Crystal & Space group & Method & Calculated band gap [eV] \\
\hline
YbBr2 & Fm-3m & hybrid DFT (HSE06) & 3.17 \\
Ra5CrN5 & C2/m & hybrid DFT (HSE06) & 0.36 \\
Zr6BI12 & R-3 & r2SCAN+rVV10 & 0.00 \\
Hg3P8 & P-3m1 & HSE06 with spin-orbit coupling & 1.33 \\